Simulation summary

According to PBEsol, BaCuTeO6 [P312] has a near-Fermi-level density of states (DOS, window half-width ≈ 0.2 eV) of 0.556 states/eV per atom, an isotropic shear modulus μ (Hill approximation) of 33.53 GPa, an E_VRH of 89.56 GPa, a C11 of 166.7 GPa, a C12 of 89.67 GPa and a C13 of 55.29 GPa. According to r2SCAN+D3(BJ)+SOC, the (10-10) surface of Ti3Pd3Ge2Si [P-62m] (22.6 Å film) has a near-Fermi-level density of states (DOS, window half-width ≈ 0.2 eV) of 0.613 states/eV per atom. According to BEEF-vdW, MoRh₂Cu(100) surface [I4/mmm, tetragonal] (3.8 Å film) has a near-Fermi-level density of states (DOS, window half-width ≈ 0.2 eV) of 1.470 states/eV per atom. At the r2SCAN level, La₆ZnIn(100) surface [I4/mmm, tetragonal] (13.2 Å film) shows a near-Fermi-level density of states (DOS, window half-width ≈ 0.2 eV) of 1.160 states/eV per atom. At the HSE12 level, Hf₃CuC [Cmcm, orthorhombic] shows a near-Fermi-level density of states (DOS, window half-width ≈ 0.2 eV) of 0.274 states/eV per atom. At the WC level, Hf₃Zn₂ [P4/mmm, tetragonal] shows a near-Fermi-level density of states (DOS, window half-width ≈ 0.2 eV) of 0.606 states/eV per atom. At the LDA level, Ca2YAu3 [Cmmm] shows a near-Fermi-level density of states (DOS, window half-width ≈ 0.2 eV) of 0.610 states/eV per atom. According to PBEsol, CaScSb [I4/mmm, tetragonal] has a near-Fermi-level density of states (DOS, window half-width ≈ 0.2 eV) of 1.190 states/eV per atom. At the HISS level, the (001) surface of Ni5GeAs2 [Immm] (11.2 Å film) shows a near-Fermi-level density of states (DOS, window half-width ≈ 0.2 eV) of 0.336 states/eV per atom. According to HSE06, WMo₂CrN₄(112̄0) surface [P6̄m2, hexagonal] (7.0 Å film) has a near-Fermi-level density of states (DOS, window half-width ≈ 0.2 eV) of 0.251 states/eV per atom. According to HSE06, ScCuGe(101̄0) surface [P6̄2m, hexagonal] (16.7 Å film) has a near-Fermi-level density of states (DOS, window half-width ≈ 0.2 eV) of 0.111 states/eV per atom. According to r2SCAN, CaPtSi(010) surface [P2₁/c, monoclinic] (5.7 Å film) has a near-Fermi-level density of states (DOS, window half-width ≈ 0.2 eV) of 0.405 states/eV per atom. At the HSE06 level, SrFeCoSi₂ [I4̄m2, tetragonal] shows a near-Fermi-level density of states (DOS, window half-width ≈ 0.2 eV) of 0.400 states/eV per atom. At the HISS level, the (001) surface of ScAu8Ga2 [C2/m] (13.0 Å film) shows a near-Fermi-level density of states (DOS, window half-width ≈ 0.2 eV) of 0.262 states/eV per atom. At the r2SCAN level, Mn₃Ge [P6₃/mmc, hexagonal] shows a near-Fermi-level density of states (DOS, window half-width ≈ 0.2 eV) of 0.720 states/eV per atom, a near-EF spin polarization of -27.53 % and a maximum local spin moment of 3.570 Bohr magnetons. Measurements on it find an ordered moment of 2 μB (hexagonal, for Mn, neutron diffraction). According to PBEsol, Ta₂Co₃Cu₃(010) surface [Cm, monoclinic] (5.4 Å film) has a near-Fermi-level density of states (DOS, window half-width ≈ 0.2 eV) of 1.134 states/eV per atom. At the HSE06 level, FeCo₅Ni₂(100) surface [I4/mmm, tetragonal] (8.7 Å film) (remark: doubtful: the cells may be in different spin or electronic states, so their differences needn't come from the stated change) shows a near-Fermi-level density of states (DOS, window half-width ≈ 0.2 eV) of 0.228 states/eV per atom and a near-EF spin polarization of -26.40 %. At the LDA level, Y₃Cu(110) surface [P4/mmm, tetragonal] (9.8 Å film) shows a near-Fermi-level density of states (DOS, window half-width ≈ 0.2 eV) of 1.487 states/eV per atom. At the r2SCAN level, TaFeB(101̄0) surface [P6̄2m, hexagonal] (10.2 Å film) shows a near-Fermi-level density of states (DOS, window half-width ≈ 0.2 eV) of 0.492 states/eV per atom, a near-EF spin polarization of 21.56 % and a maximum local spin moment of 1.928 Bohr magnetons. According to PBEsol, Rh₂AgSn₂ [P4/mbm, tetragonal] has a near-Fermi-level density of states (DOS, window half-width ≈ 0.2 eV) of 0.386 states/eV per atom, an isotropic shear modulus μ (Hill approximation) of 52.13 GPa, an E_VRH of 140.7 GPa, a C11 of 206.9 GPa, a C12 of 137.6 GPa and a C13 of 125.9 GPa. At the PBEsol+SOC level, UCuAs₂ [P4/nmm, tetragonal] shows a near-Fermi-level density of states (DOS, window half-width ≈ 0.2 eV) of 1.494 states/eV per atom, a maximum local spin moment of 1.571 Bohr magnetons and a maximum on-site orbital magnetic moment (absolute value) of 2.117 Bohr magnetons. According to r2SCAN, the (11-20) surface of Ni2SnSb [P-6m2] (7.8 Å film) has a near-Fermi-level density of states (DOS, window half-width ≈ 0.2 eV) of 0.706 states/eV per atom. According to PBEsol, MoNi₅(100) surface [Cmmm, orthorhombic] (3.6 Å film) has a near-Fermi-level density of states (DOS, window half-width ≈ 0.2 eV) of 1.510 states/eV per atom. According to r2SCAN, the (001) surface of MgIn2 [C2/c] (20.6 Å film) has a near-Fermi-level density of states (DOS, window half-width ≈ 0.2 eV) of 0.367 states/eV per atom. According to PBEsol, the (101) surface of VMo4GeSi2 [I4/mcm] (4.3 Å film) has a near-Fermi-level density of states (DOS, window half-width ≈ 0.2 eV) of 0.614 states/eV per atom. At the HSE06 level, Zr₂N(101̄0) surface [P3̄m1, trigonal] (11.3 Å film) shows a near-Fermi-level density of states (DOS, window half-width ≈ 0.2 eV) of 0.695 states/eV per atom. According to r2SCAN, Co₃Ge₂ [R3̄m, rhombohedral] has a near-Fermi-level density of states (DOS, window half-width ≈ 0.2 eV) of 0.642 states/eV per atom, a near-EF spin polarization of -18.41 % and a maximum local spin moment of 1.116 Bohr magnetons. According to HSEsol, HfTiCu(100) surface [P4/nmm, tetragonal] (7.6 Å film) has a near-Fermi-level density of states (DOS, window half-width ≈ 0.2 eV) of 0.584 states/eV per atom. According to r2SCAN, Sc₅IrPt₄ [P4/mmm, tetragonal] has a near-Fermi-level density of states (DOS, window half-width ≈ 0.2 eV) of 0.521 states/eV per atom. According to vdW-DF-cx, the (010) surface of Ti3Nb [Amm2] (9.5 Å film) has a near-Fermi-level density of states (DOS, window half-width ≈ 0.2 eV) of 1.449 states/eV per atom. According to r2SCAN+rVV10, HfTiV₂O₈(100) surface [Cmmm, orthorhombic] (9.7 Å film) has a near-Fermi-level density of states (DOS, window half-width ≈ 0.2 eV) of 0.092 states/eV per atom, a near-EF spin polarization of 100 % and a maximum local spin moment of 0.913 Bohr magnetons. At the PBEsol level, the (001) surface of NiZnAs [P4/nmm] (16.6 Å film) shows a near-Fermi-level density of states (DOS, window half-width ≈ 0.2 eV) of 0.541 states/eV per atom.